| formula | symmetry | method | volume [Å³ per atom] |
|---|---|---|---|
| GePdSiZr | Pmn21 | HSE12 | 16.3 |